According to r2SCAN+rVV10, the reaction aniline → NHPh* + H* (by N-H scission) on bare (0001) face of ruthenium (1.01 nm² supercell) (remark: not checked against measurements) has a reaction energy from the separated reactants to the adsorbed products, with the surface annealed of -3.47 eV.
At the r2SCAN+rVV10//rev-vdW-DF2 level, the elementary step AlHF* + * → AlF* + H* on Mo(110) (remark: this method puts whole depositions too far uphill) shows a ΔE_rxn (species adsorbed separately) of -0.37 eV.
According to rev-vdW-DF2, the reaction RhCl(CO)2* + Si* → Rh(CO)2* + SiCl* on Rh(111) (remark: this method puts whole depositions too far uphill) has a ΔE_rxn (species adsorbed separately) of -0.30 eV.
According to rev-vdW-DF2//r2SCAN+rVV10, the reaction [C4H10O2Si]H* + MoCl5 → [C4H10O2Si]MoCl4* + HCl at a full inhibitor layer of butyltrihydroxysilane (bound by Si(nBu)(OH)3 + H* → SiC4H11O2* + H2O; 2.8 per nm²) on a-SiO2 with a surface OH coverage of 4.1 per nm² (1.45 nm² supercell) (remark: not checked against measurements; one patch of a glass that a learned potential made; the separated products may be too high; the slab has a lower form) has a ΔE_rxn (separated reactants → separated products) of -0.09 eV.
At the r2SCAN+rVV10//rev-vdW-DF2 level, the reaction CCHCH2CCCH2CH2CHO* → CCHCH2CCCH2CH2CO* + H* on Ir(211) (remark: not checked against measurements) shows a ΔE_rxn (species adsorbed separately) of -0.63 eV.